GGA-PBEsol gives CsTl$_2$H$_3$F$_6$ (C2/m) an electron effective mass of 0.98 m_0.
PBEsol+SOC predicts that Er$_2$O$_2$Se (P-3m1) has a density of states within about 0.2 eV of the Fermi energy of 1.760 states/eV per atom, a largest atomic spin magnetic moment of 2.654 μ_B and a maximum on-site orbital magnetic moment (absolute value) of 4.193 μ_B.
vdW-DF-cx gives a neutral Te vacancy (site 2 of 3) in MgZn5S3Te3 (P3m1) (36-atom cell, from the pure elements) (remark: doubtful: it includes the strain energy of another functional's geometry) an energy of formation of 2.3 eV.
r2SCAN meta-GGA predicts that the (111) Pd$_2$Ni$_6$N surface (Fm-3m) (12.7-Å-thick slab) has an average nearest-neighbor distance ⟨d$_{NN}$⟩ of 2.025 Å, a film thickness measured between the outermost atomic centers of 10.78 Å and a closest atom–atom distance of 1.841 Å.
GGA-PBEsol gives a neutral missing O atom (site 5 of 5) in ZnMnSiO$_5$ (P-1) (supercell of 32 atoms) (remark: not the ground state) a total magnetic moment per cell of 14 μ_B and a largest atomic spin magnetic moment of 3.230 μ_B.
HSE12s gives the (110) MoNiCu$_2$ surface (P4mm) (9.1-Å-thick slab) (remark: doubtful: it includes the strain energy of another functional's geometry) a surface energy per unit area of 2.1 J/m^2.
r²SCAN+rVV10 gives neutral interstitial O in Sr$_2$Sb$_2$O$_2$S$_3$ (C2/m) (relative to the pure elements, supercell of 27 atoms) an energy of formation of -1.1 eV.
r2SCAN meta-GGA predicts that BaTa$_2$O$_6$ (C2/m) has an E$_f$ of -3.2 eV per atom.
PET-OMat-S (machine-learned potential) predicts that the (110) Rh$_8$Cu surface (I4/mmm) (11.3-Å-thick slab) has a surface energy per unit area of 2.3 J/m^2.
r²SCAN+SOC gives neutral Pt on the Pd site in CaPt$_3$PdB (P6/mmm) (supercell of 36 atoms) a density of states within about 0.4 eV of the Fermi energy of 0.422 states/eV per atom.
r2SCAN meta-GGA gives a neutral missing Hf atom (site 2 of 3) in Hf$_{10}$Ge$_7$ (P-31m) (supercell of 34 atoms) an average outward displacement of the defect's nearest neighbors of -0.047 Å and a greatest distance moved by any host atom of 0.180 Å.
GGA-PBEsol predicts that NbCo (P2$_1$/m) has a calculated band-gap energy of 0.0 eV.
HSE12 predicts that the (110) surface of WMo2Co2 (I4mm) (8.8 Å film) (remark: doubtful: it includes the strain energy of another functional's geometry) has a surface energy per unit area of 3.1 J/m^2.
HSE12s gives Ga substituting for Al in HfTiPd4Al2 (P-6m2) (1 in 8) a density of states within about 0.4 eV of the Fermi energy of 0.466 states/eV per atom.
r2SCAN meta-GGA gives La6SnBi (P4/mmm) a density of states within about 0.4 eV of the Fermi energy of 1.186 states/eV per atom.
r²SCAN+SOC predicts that neutral interstitial Ti in ScHf$_2$Zr$_4$Ti (P4/mmm) (relative to the pure elements, supercell of 32 atoms) (remark: doubtful: it includes the strain energy of another functional's geometry) has an energy of formation of 2.1 eV.
HSEsol gives ZrV$_4$IrGa$_2$ (I4/mmm) a density of states within about 0.4 eV of the Fermi energy of 0.686 states/eV per atom.
AM05 predicts that AuAg$_4$Zn$_4$ (I4/mmm) (remark: doubtful: it includes the strain energy of another functional's geometry) has an E$_f$ of -0.1 eV per atom.
r2SCAN meta-GGA gives Vac_{As}^× (site 2 of 5) in ordered In0.2Ga0.2Al0.6As (Cm, no. 8) (30-atom cell) an average outward displacement of the defect's nearest neighbors of -0.168 Å and a greatest distance moved by any host atom of 0.693 Å.
HISS gives Sb substituting for P (3-fold site) in Mg2LaZnP3 (P63/mmc) (1 in 18) a calculated maximum bandgap in the neighbourhood of the Fermi energy of 1.261 eV and a calculated energy separation between the highest filled and lowest empty states of 1.261 eV.
HSE06 hybrid DFT gives ScInMnSe3 (Cmcm) (remark: not the ground state; doubtful: it includes the strain energy of another functional's geometry) an E$_f$ of -1.1 eV per atom.
revTPSS gives a free-standing 2D crystal of ScSb$_3$Se$_4$Te$_2$ (remark: doubtful) an electron affinity χ of 4.8 eV.
r²SCAN+D3(BJ) predicts that Sn2ZrTiS4Se4 (P-1) has an E$_f$ of -1.0 eV per atom.
optB88-vdW predicts that MnRh$_5$In$_4$ (P4/mmm) has a net magnetic moment μ of 0.5 μ_B/atom.